{"formula": "ScAlCr2O6", "sg": "R3", "xc": "r²SCAN+U", "elastic constant (C15) [GPa]": -11.8}
{"formula": "monoclinic FeTlF4", "sg": "C2/c", "xc": "r²SCAN+U", "elastic constant (C46) [GPa]": -9.6}
{"formula": "tetragonal Ga4InAu3Sr2", "sg": "P-4m2", "xc": "r2SCAN", "elastic constant (C11) [GPa]": 114, "elastic constant (C12) [GPa]": 34.3, "elastic constant (C13) [GPa]": 61.4, "elastic constant (C33) [GPa]": 106, "elastic constant (C44) [GPa]": 33.0, "elastic constant (C66) [GPa]": 21.6}
{"formula": "Mn2FeReO6", "sg": "P21/c", "xc": "r²SCAN+U", "elastic constant (C11) [GPa]": 247, "elastic constant (C12) [GPa]": 139, "elastic constant (C13) [GPa]": 93.3, "elastic constant (C22) [GPa]": 294, "elastic constant (C23) [GPa]": 112, "elastic constant (C33) [GPa]": 190}
{"formula": "orthorhombic Mo2InKO8", "sg": "Pnma", "xc": "r2SCAN", "remark": "elastically unstable", "elastic constant (C44) [GPa]": -0.5, "elastic constant (C55) [GPa]": 29.5, "elastic constant (C66) [GPa]": 30.4}
{"formula": "monoclinic potassium hexachlorotellurate", "sg": "P21/c", "xc": "r²SCAN+rVV10", "elastic constant (C11) [GPa]": 21.3, "elastic constant (C12) [GPa]": 11.7, "elastic constant (C13) [GPa]": 13.7, "elastic constant (C22) [GPa]": 15.1, "elastic constant (C23) [GPa]": 12.7, "elastic constant (C33) [GPa]": 23.9}
{"formula": "triclinic Au4Ag5Sb", "sg": "P-1", "xc": "r2SCAN", "elastic constant (C11) [GPa]": 156, "elastic constant (C12) [GPa]": 92.1, "elastic constant (C13) [GPa]": 97.7, "elastic constant (C22) [GPa]": 140, "elastic constant (C23) [GPa]": 99.4, "elastic constant (C33) [GPa]": 140}
{"formula": "triclinic V5MgO12", "sg": "P1", "xc": "r²SCAN+U", "elastic constant (C11) [GPa]": 115, "elastic constant (C12) [GPa]": 49.1, "elastic constant (C13) [GPa]": 48.9, "elastic constant (C22) [GPa]": 131, "elastic constant (C23) [GPa]": 31.9, "elastic constant (C33) [GPa]": 121}
{"formula": "tetragonal In2Ir2NiFeTi2", "sg": "P-4m2", "xc": "r2SCAN", "elastic constant (C11) [GPa]": 274, "elastic constant (C12) [GPa]": 101, "elastic constant (C13) [GPa]": 168, "elastic constant (C33) [GPa]": 208, "elastic constant (C44) [GPa]": 85.7, "elastic constant (C66) [GPa]": 13.0}
{"formula": "triclinic C22H44N2O4", "sg": "P-1", "xc": "r²SCAN+rVV10", "elastic constant (C44) [GPa]": 23.1, "elastic constant (C55) [GPa]": 5.0, "elastic constant (C66) [GPa]": 5.6, "elastic constant (C14) [GPa]": -3.9, "elastic constant (C15) [GPa]": 1.3, "elastic constant (C16) [GPa]": -2.6}
{"formula": "LaPtZn2Ga", "sg": "Imm2", "xc": "r2SCAN", "elastic constant (C11) [GPa]": 128, "elastic constant (C12) [GPa]": 62.4, "elastic constant (C13) [GPa]": 92.0, "elastic constant (C22) [GPa]": 130, "elastic constant (C23) [GPa]": 81.4, "elastic constant (C33) [GPa]": 119}
{"formula": "C6H6N4", "sg": "P21/c", "xc": "r²SCAN+rVV10", "elastic constant (C11) [GPa]": 34.7, "elastic constant (C12) [GPa]": 14.5, "elastic constant (C13) [GPa]": 25.2, "elastic constant (C22) [GPa]": 28.7, "elastic constant (C23) [GPa]": 17.9, "elastic constant (C33) [GPa]": 25.2}
{"formula": "triclinic GaAuTe3", "sg": "P-1", "xc": "r²SCAN+rVV10", "elastic constant (C11) [GPa]": 40.7, "elastic constant (C12) [GPa]": 13.8, "elastic constant (C13) [GPa]": 7.4, "elastic constant (C22) [GPa]": 65.0, "elastic constant (C23) [GPa]": 32.5, "elastic constant (C33) [GPa]": 46.6}
{"formula": "tetragonal gallium arsenate", "sg": "I-4", "xc": "r2SCAN", "elastic constant (C16) [GPa]": 0.0}
{"formula": "monoclinic Rh4GeSb3", "sg": "Pm", "xc": "r2SCAN", "elastic constant (C46) [GPa]": 2.8}
{"formula": "orthorhombic Rh2NiLa2Si3", "sg": "Amm2", "xc": "r2SCAN", "elastic constant (C44) [GPa]": 68.5, "elastic constant (C55) [GPa]": 54.9, "elastic constant (C66) [GPa]": 89.6}
{"formula": "monoclinic In2Ag2TeS3", "sg": "C2", "xc": "r²SCAN+rVV10", "elastic constant (C46) [GPa]": -1.2}
{"formula": "orthorhombic La7GeP5", "sg": "Cmcm", "xc": "r²SCAN+rVV10", "elastic constant (C44) [GPa]": 31.4, "elastic constant (C55) [GPa]": 31.6, "elastic constant (C66) [GPa]": 53.9}
{"formula": "tetragonal CuRh3Y4", "sg": "P4/mmm", "xc": "r2SCAN", "elastic constant (C11) [GPa]": 148, "elastic constant (C12) [GPa]": 78.3, "elastic constant (C13) [GPa]": 83.6, "elastic constant (C33) [GPa]": 146, "elastic constant (C44) [GPa]": 37.0, "elastic constant (C66) [GPa]": 27.8}
{"formula": "CaMnOS", "sg": "Cmc21", "xc": "r2SCAN", "elastic constant (C44) [GPa]": 25.8, "elastic constant (C55) [GPa]": 27.7, "elastic constant (C66) [GPa]": 42.0}
{"formula": "rhombohedral MnMgF6", "sg": "R-3", "xc": "r²SCAN+U", "elastic constant (C15) [GPa]": -6.4}
{"formula": "Ba2GeBiAs", "sg": "P21/m", "xc": "r²SCAN+rVV10", "elastic constant (C46) [GPa]": -1.6}
{"formula": "rhombohedral Al8MgSr3", "sg": "R3m", "xc": "r2SCAN", "elastic constant (C11) [GPa]": 92.2, "elastic constant (C12) [GPa]": 36.2, "elastic constant (C13) [GPa]": 33.1, "elastic constant (C33) [GPa]": 98.4, "elastic constant (C44) [GPa]": 17.1, "elastic constant (C14) [GPa]": 4.2}
{"formula": "Y4CoRh", "sg": "C2/c", "xc": "r2SCAN", "elastic constant (C46) [GPa]": 1.6}
{"formula": "Co7Ir3", "sg": "Amm2", "xc": "r2SCAN", "elastic constant (C44) [GPa]": 156, "elastic constant (C55) [GPa]": 162, "elastic constant (C66) [GPa]": 162}
{"formula": "cubic Al2Ru3La5", "sg": "I213", "xc": "r2SCAN", "elastic constant (C11) [GPa]": 116, "elastic constant (C12) [GPa]": 50.3, "elastic constant (C44) [GPa]": 18.8}
{"formula": "ScFeRu4Ga2", "sg": "P4/mmm", "xc": "r2SCAN", "elastic constant (C11) [GPa]": 356, "elastic constant (C12) [GPa]": 109, "elastic constant (C13) [GPa]": 161, "elastic constant (C33) [GPa]": 300, "elastic constant (C44) [GPa]": 125, "elastic constant (C66) [GPa]": 75.1}
{"formula": "monoclinic NbCuTe2", "sg": "P21/m", "xc": "r2SCAN", "elastic constant (C46) [GPa]": 5.2}
{"formula": "rhombohedral magnesium hexafluorogermanate", "sg": "R-3", "xc": "r2SCAN", "elastic constant (C15) [GPa]": -6.6}
{"formula": "tetragonal InIr5Sc2B2", "sg": "P4/mbm", "xc": "r2SCAN", "elastic constant (C11) [GPa]": 352, "elastic constant (C12) [GPa]": 165, "elastic constant (C13) [GPa]": 178, "elastic constant (C33) [GPa]": 349, "elastic constant (C44) [GPa]": 124, "elastic constant (C66) [GPa]": 112}
{"formula": "monoclinic C2H6Br2S", "sg": "P21/c", "xc": "r²SCAN+rVV10", "elastic constant (C44) [GPa]": 9.3, "elastic constant (C55) [GPa]": 6.3, "elastic constant (C66) [GPa]": 5.5, "elastic constant (C15) [GPa]": 2.6, "elastic constant (C25) [GPa]": -2.5, "elastic constant (C35) [GPa]": 0.7}
{"formula": "monoclinic Ta5ZrC6", "sg": "C2/m", "xc": "r2SCAN", "elastic constant (C44) [GPa]": 251, "elastic constant (C55) [GPa]": 254, "elastic constant (C66) [GPa]": 217, "elastic constant (C15) [GPa]": -46.6, "elastic constant (C25) [GPa]": 45.0, "elastic constant (C35) [GPa]": 2.1}